| formula | symmetry | theory | result |
|---|---|---|---|
| Tl2ZnMnF6 | Fm-3m | DFT-HSE06 | sizes of the largest moments within atomic spheres (Mn) 4.29 μB |
| AgTi4(PO4)6 | P-1 | DFT-HSE06 | sizes of the largest moments within atomic spheres (Ag) 0.53 μB |
| NiRuAs4 | P2/m | DFT-HSE06 | sizes of the largest moments within atomic spheres (Ru) 0.41 μB |
| Tl2MnBrCl3 | Immm | DFT-HSE06 | sizes of the largest moments within atomic spheres (Mn) 4.42 μB |